First-principles data

KLiCdSe2 [I-4m2] / DFT-PBEsol / harmonic mean of the directional hole effective masses: 0.427 m_e / shear modulus (VRH average): 10.33 GPa / Young's modulus (Voigt–Reuss–Hill average): 27.19 GPa / elastic constant C11: 58.72 GPa / elastic constant C12: 8.34 GPa
Cu2InScO4 [P-3m1], 1/1 SL / DFT-HSE06 / computed bandgap: 2.10 eV
FeAsF6 [R-3] / r²SCAN+rVV10 (remark: not the ground state) / total magnetic moment per atom: 0.62 μ_B/atom
Ga4N3As [P3m1] / DFT-HSE06 / computed bandgap: 0.00 eV
In3Se2S2 [C2/m] / DFT-r2SCAN / cell parameter a: 12.91 angstrom / unit cell dimension b: 3.886 angstrom / unit-cell parameter c: 6.770 angstrom / density: 5.596 g/cm3 / average nearest-neighbor distance ⟨d_NN⟩: 2.686 angstrom / conventional-cell β: 98.24 °
HfSnSiGeO7 [P1] / DFT-PBEsol / compression modulus: 104 GPa
SnPbBaO4 [Cmcm] / SevenNet-0 (machine-learned potential) / volume per atom: 16.4 A^3/atom
full-Heusler SnRh2Mn / SevenNet-0 (machine-learned potential) / formation energy from the elements: -0.44 eV atom⁻¹